First-principles data

ωB97M-V//ωB97X-D3(BJ) gives gas-phase cleavage of the parent ion SF2Cl⁺ into the fragment ion SF2⁺ and atomic Cl (remark: not checked against measurements) a dissociation energy D_0 of 3.00 eV.
ωB97M-V//ωB97X-D3(BJ) gives the Cl⁻ + PtCl(CO)2 dissociation channel of isolated PtCl2(CO)2⁻ (remark: not checked against measurements) a dissociation energy D_0 of 1.52 eV.